Calculated properties

N_O point defect close to the interface of amorphous HfO$_{2}$ on amorphous In$_{2}$O$_{3}$, 0.6 Å into the a-In$_{2}$O$_{3}$ from interface 1
functional: HISS
remark: one site in one model; a metastable level in HSE06; the glass itself may hold the carrier; the same calculation in HSE06 missed its lab check
trap energy E$_{T}$ − E$_{V}$ for the 0/-1 transition, with respect to the a-In$_{2}$O$_{3}$ valence band: 2.79 eV